First-principles data

## Sr4Hf3O10 [I4/mmm], at 10 GPa
rSCAN results
CBM effective mass: 0.49 m_e